Within M06-SX, Ga2RaSiSe6 (P1) is found to have a computed widest band gap in the vicinity of the Fermi level of 3.570 eV and a computed energy gap between occupied and unoccupied states of 3.570 eV.
Within r2SCAN meta-GGA, the Y_Mg defect in rock-salt magnesium oxide (site fraction 1/27) is found to have a computed widest band gap in the vicinity of the Fermi level of 5.370 eV and a computed energy gap between occupied and unoccupied states of 0.000 eV. In experiments on undoped MgO (rock-salt, Fm-3m), the band gap is 7.8 eV (approximate).